First-principles data

## PbAs₂O₆ (space group P3̄1m)
r2SCAN+rVV10 results
density-of-states mass of the electrons: 0.38 mₑ
electron mass in the lightest direction: 0.37 mₑ
electron mass in the heaviest direction: 0.42 mₑ
electrons' distance to the next band at their edge: 2.24 eV
density-of-states mass of the holes: 1.09 mₑ
hole mass in the lightest direction: 0.39 mₑ

## NV defect in diamond (charge state −1, back Si, 0.53% C-13, 10% Si-29) with strain components (0, 0, +1) in percent
r2SCAN broken-symmetry total energies results
zero-spin state above the triplet: 0.25 eV

## Eu2NF2 (space group P-3m1), face: (0 0 1)
r²SCAN results
share of the equilibrium shape on {0001}: 44 %

## Pt₃Te₂ (space group R32), (112̄0) surface
r²SCAN results
surface energy: 0.78 J/m²

## Sr2FeTiO6 (space group Fm-3m)
r2SCAN+U results
volume: 11.7 Å³ per atom

## RhAc (space group Pm3̄m)
r2SCAN+rVV10 results
magnetic moment: 0.00 μB per atom

## CeThO4 (space group P4/mmm)
HSE06 results
calculated least direct gap: 3.40 eV

## YbGeTe₂ (space group Fd3̄m)
r2SCAN+rVV10 results
volume: 28.9 Å³ per atom

## ThTeF₂ (space group P2₁/m)
r2SCAN+D4 results
density: 7.93 g/cm³
energy above competing phases: 74 meV/atom

## TmTlS₂ (space group R3̄m)
a learned potential, on slabs that it relaxed and DFT didn't results
mean surface energy of the equilibrium shape, from slabs that a learned potential relaxed and DFT didn't: 0.46 J/m²
share of the equilibrium shape on its main form of face, from slabs that a learned potential relaxed and DFT didn't: 43 %
flatness of the equilibrium shape, from slabs that a learned potential relaxed and DFT didn't: 1.96
elongation of the equilibrium shape, from slabs that a learned potential relaxed and DFT didn't: 1
sphericity of the equilibrium shape, from slabs that a learned potential relaxed and DFT didn't: 0.83

## 10^18.4 cm⁻³ Al-doped 4H-SiC from growth at 2200 °C and anion share 1
VASP (PBEsol with hybrid band edges) results
remark: in holes, at the solubility limit
log10 of the doping limit per cm³: 18.02

## Pd9B (space group Cm), interstitial H
r²SCAN results
binding energy of one added H atom: 0.28 eV
volume that one added H atom takes up: 2.8 Å³
change of the cell's net moment with one H atom added: -0.62 μB

## Co₄Bi₂Ba₄O₁₃ (space group P1)
r2SCAN+U results
formation energy: -1.89 eV per atom

## CuLaSe₂ (space group P3m1)
HSE06 results
calculated least direct gap: 2.52 eV

## Pt₃Zr₃Sc₂ (space group P6₃/mcm), hydrogen at an interstitial site
r²SCAN results
binding energy of one added H atom: 0.72 eV
volume that one added H atom takes up: 0.6 Å³
change of the cell's net moment with one H atom added: 0.00 μB

## HfO2: monoclinic HfO2 with 2 Ta added, and 2 Hf and 1 O removed, in charge state +2, structure d9c898
Our DFT code (PBEsol) results
energy from the start: -0.39 eV

## SnB₂O₅ (space group C2)
HSE06 results
calculated least direct gap: 5.70 eV

## LuSi (lutetium monosilicide) (space group I4₁/amd)
PBE results
formation energy: -0.75 eV per atom

## Ru₂LaSi₂ (space group I4/mmm), (001) surface
PBE results
surface energy: 1.27 J/m²

## Nb2OsB2 (space group P4/mnc), (212) surface
r²SCAN results
work function: 4.34 eV

## sulvanite Cu3NbTe4 (space group P-43m)
r2SCAN+rVV10 results
energy of the cheapest swap of two unlike atoms: 2.86 eV

## NiVP (space group Pnma)
r²SCAN results
density: 6.79 g/cm³
states at Fermi level: 0.34 per eV per atom

## Ni₄Th₄Na (space group Pmmn), ISPIN = 1
r2SCAN+rVV10 results
volume: 22.8 Å³ per atom

## Sn₂Cu₄Sr (space group I4/mcm), (100) surface
PBE results
surface energy: 0.77 J/m²

## Os₃Pd/Os(0001) system under conditions of 300 °C and 100 Pa
Our DFT code (PBE) results
lowest exchange energy with the second layer: 1.20 eV
barrier of O + H: 1.72 eV
barrier of OH + H: 0.96 eV
log10 of the cleaning time in seconds: 2.54

## TiVTc2 (space group Fm-3m), (111) surface
r2SCAN+rVV10 results
surface energy: 3.51 J/m²

## CuGaS2, doped with 10^19.6 cm⁻³ Be, grown at 825 °C with anion share 1 and copper share 1
HSE (33% exact exchange) defect energies with mass action results
log10 of the holes per cm³: 19.50
log10 of the compensating charge per cm³: 18.73
supersaturation: -0.148 eV

## TiCa₂O₄ (space group P2₁/c)
r²SCAN results
formation energy: -3.36 eV per atom

## Cu3VO4 (space group I-42m)
r2SCAN+U results
magnetic moment: 0.00 μB per atom

## PbZr₂C (space group P6₃/mmc), (0001) surface
r²SCAN results
remark: on the Zr side of (0001), nearest to Zr
barrier to splitting gaseous H2 in r2SCAN: 0.11 eV
transition-state energy for splitting H2 in r2SCAN: 0.11 eV
energy of H2's fragments side by side in r2SCAN: -2.53 eV

## Re₂V₂Al₂O₁₅ (space group R3̄)
r²SCAN results
volume: 15.6 Å³ per atom

## Os₃Zr₂LiSi₃ (space group Amm2)
r²SCAN results
density: 10.33 g/cm³
energy above competing phases: 59 meV/atom
cohesive energy: 6.34 eV/atom
states at Fermi level: 0.21 per eV per atom